Within RPA@r2SCAN, ordered Si0.5Ge0.5 (Pmma, orthorhombic) is found to have an energy relative to the P4322 ordering of 0.283 meV per atom.

Within DFT-r2SCAN, Ni2Au5 (I4/mmm, tetragonal) (at 2 GPa) is found to have a D(E) averaged from about 0.2 eV below to about 0.2 eV above E_F of 0.518 states/eV per atom, a near-E_F spin polarization of -47.51 % and a highest spin magnetic moment among all atomic sites of 0.596 Bohr magnetons.